Compound & Symmetry & Case & Method & Largest lasting moment of a d shell in the paramagnet [μB] & Largest instantaneous moment of a d shell [μB] \\
\hline
Ni$_{3}$Cu$_{3}$Al$_{2}$ & P3m1, no. 156 & Pd$_{\mathrm{Ni}}$ center (next to 12 Ni), doped with 16.7% palladium & PBEsol+DMFT & 0.403 & 1.026 \\